[LAK on r2SCAN geometries] non-crystalline InGaZnO₄, Ga atom (with a share of the trapped electrons; neighbours O at 1.87, 1.88 and 1.98 Å; nearest metal Ga at 2.53 Å; 1.46 Å from the defect) at an O vacancy (charge 0; the missing O was bonded to 2 Ga and 1 Zn; nearest metals Ga at 1.4 Å, Ga at 1.5 Å, Zn at 2.8 Å, In at 2.9 Å and In at 3.4 Å) (remark: such values missed their lab check; a learned potential made the glass; includes a lasting rearrangement of the glass): ⁷¹Ga quadrupole coupling C_Q (eQV_zz/h) = 15.7 MHz, asymmetry ηQ of the quadrupole coupling tensor = 0.85